When Li4O8Re3 (R-3m) is calculated with r²SCAN, the mean atoms-in-molecules (AIM) charge on Li is 0.90 e, the mean atoms-in-molecules (AIM) charge on Re is 2.04 e and the mean atoms-in-molecules (AIM) charge on O is -1.21 e.

When C12H19NO4 (P2_1) is calculated with r²SCAN+rVV10, the EFG Vzz (N) is 2.92 ×10²¹ V/m², the ηQ(N) is 0.98, the N quadrupolar coupling constant CQ (absolute value) is 1.44 MHz and the highest nuclear quadrupole resonance frequency of nitrogen is 1.44 MHz.

We ran r²SCAN+U on NiPdO3 (R-3) and found that its mean atoms-in-molecules (AIM) charge on Ni is 1.38 e, its mean atoms-in-molecules (AIM) charge on Pd is 1.48 e and its mean atoms-in-molecules (AIM) charge on O is -0.95 e.

When ILa2Ru2 (P6_3/mmc) is calculated with r²SCAN+rVV10, the bare intraband plasma frequency ħω_p is 1.84 eV, the lowest principal unscreened plasma frequency is 0.51 eV, the lowest plasmon energy is 9.45 eV, the absorptance averaged over the solar spectrum in the opaque limit is 53 %, the T_lum (film thickness 10 nm) is 30 % and the width of the hyperbolic frequency range is 0.00 eV.

We ran r²SCAN on Cu2HfIn3NiZr2 (Amm2) and found that its heat of formation is -0.36 eV atom⁻¹.

When cubic EuF2 is calculated with HSE06, the calculated minimum direct energy gap is 2.50 eV.

We ran r²SCAN+rVV10 on Br6GdSb (C2) and found that its depth of the opposite-spin VBM below the overall VBM is 0.01 eV and its opposite-spin CBM relative to the overall CBM is 0.54 eV.

When CdNdNi4 (F-43m) is calculated with r²SCAN, the mean atoms-in-molecules (AIM) charge on Nd is 1.39 e, the mean atoms-in-molecules (AIM) charge on Ni is -0.37 e and the mean atoms-in-molecules (AIM) charge on Cd is 0.10 e.